Compound  Symmetry  Case  Theory  Remark  Result
BaO6SrTaZr  P4/nmm, tetragonal  -  HISS+SOC  doubtful: it includes the strain energy of another functional's geometry  energy relative to the F-43m order -4.080 meV/atom
NaUO4 (sodium uranium oxide)  R-3m, rhombohedral  +3.6% biaxial strain in the (0001) plane, other dimensions held  PBEsol  without LO-TO splitting  top optical phonon 750 cm-1
intermetallic CoGa2  P4/mmm, tetragonal  -  r2SCAN  -  density of states within about 0.2 eV of the Fermi level 0.511 states/eV per atom; mean Fermi velocity 5.558 10⁵ m/s
LiH3O2  C2/m  -0.75% biaxial strain in the (001) plane  rev-vdW-DF2  -  energy relative to the unstrained cell 0.282 meV/atom; mean in-plane stress, positive in tension -0.425 GPa